Computed values

## Ag2 Ga1 Si1 Sr1(100) (space group I4mm), 8.9 Å thick film
DFT (PBEsol) results
average nearest-neighbor distance: 2.615 Å
distance between the top and bottom atomic planes of the slab: 6.817 Å
min. internuclear distance: 2.393 Å